## model structure 2 for the SiO2-on-Si(001) system, Si atom (bonded to 1 O at 1.69 Å and 3 Si at 2.36 to 2.42 Å; 2.8 Å from the defect's centre; 2.6 Å into the Si from the interface) at a regular Si-Si bond with added Cl (charge -1; 1.1 Å into the Si from the interface) in a stack
PBEsol ΔSCF on HSE06 geometries results
remark: atoms' shifts narrowly missed their lab check; one small model of the interface; the passivant doesn't stay bonded at the defect; the frozen core made Si's shifts 12% too large in test molecules
Si 2p BE shift vs. the same atom without the defect: -0.33 eV
initial-state contribution to the Si 2p core-level shift relative to the same atom without the defect: -0.36 eV
Si 2p chemical shift due to final-state effects, relative to the same atom in the defect-free system: 0.03 eV